DFT results

| Formula | Space group | System | Functional | Result |
|---|---|---|---|---|
| Nb$_2$CSi | Pmmn | at 16 gigapascals | r²SCAN | density of states within about 0.2 eV of the Fermi level 0.480 states/eV per atom |
| PtNiGeSi | P2$_1$/m | constrained to the PtPdGeSi lattice | GGA-PBEsol | density of states within about 0.2 eV of the Fermi level 0.381 states/eV per atom |
| YCu | Pm$\bar{3}$m | - | SCAN | density of states within about 0.2 eV of the Fermi level 0.541 states/eV per atom; mean Fermi velocity 6.397 10⁵ m/s |
| ordered W$_{0.8}$Mo$_{0.2}$ | C2/m | - | LAK | density of states within about 0.2 eV of the Fermi level 0.379 states/eV per atom |
| Sr2Mn2O5 | P4/mmm | no spin | GGA-PBE | density of states within about 0.2 eV of the Fermi level 1.018 states/eV per atom; energy relative to the ferromagnetic start 1123 meV per Mn atom |
| cubic perovskite BaMoO$_3$ | Pm$\bar{3}$m | - | LDA (VWN) | density of states within about 0.2 eV of the Fermi level 0.383 states/eV per atom |
| ZrNbMo$_2$Si$_4$ | Pmmm | constrained to the ZrNbTi$_2$Si$_4$ lattice | GGA-PBEsol | density of states within about 0.2 eV of the Fermi level 0.704 states/eV per atom |
| YbTiWO$_6$ | P4mm | constrained to the YbHfWO$_6$ lattice | GGA-PBE | density of states within about 0.2 eV of the Fermi level 0.570 states/eV per atom |
| TiNbO$_4$ | P$\bar{4}$m2 | - | r²SCAN | density of states within about 0.2 eV of the Fermi level 0.593 states/eV per atom; spin polarisation near the Fermi level 98.10 %; largest spin moment on one atom 0.511 μB |
| CuGaO2 | P3m1 | - | GGA-PBE | density of states within about 0.2 eV of the Fermi level 0.411 states/eV per atom; mean Fermi velocity 1.451 10⁵ m/s; spin polarisation near the Fermi level -27.06 %; largest spin moment on one atom 0.146 μB |
| B$_2$NP | P$\bar{3}$m1 | - | rev-vdW-DF2 | density of states within about 0.2 eV of the Fermi level 0.286 states/eV per atom; mean Fermi velocity 9.627 10⁵ m/s |
| CuMgS$_2$ | P$\bar{4}$m2 | - | GGA-PBE | density of states within about 0.2 eV of the Fermi level 0.812 states/eV per atom; mean Fermi velocity 2.513 10⁵ m/s |
| PdNiSn$_2$ | P2$_1$/m | - | GGA-PBEsol | density of states within about 0.2 eV of the Fermi level 0.353 states/eV per atom |
| VNCl | Cmmm | at 4 GPa | r2SCAN+D3(BJ)-ATM | density of states within about 0.2 eV of the Fermi level 0.196 states/eV per atom; spin polarisation near the Fermi level 47.06 %; largest spin moment on one atom 0.954 μB |
| ZrNb$_4$C$_2$N$_3$ | R3m | ε$_{biax}$ = -1.6% in the (0001) plane | GGA-PBEsol | density of states within about 0.2 eV of the Fermi level 0.380 states/eV per atom; energy relative to the unstrained cell 8.913 meV/atom; mean in-plane stress, positive in tension -8.110 GPa |
| HgCdSeTe | R3m | - | r²SCAN | density of states within about 0.2 eV of the Fermi level 0.435 states/eV per atom; mean Fermi velocity 5.064 10⁵ m/s |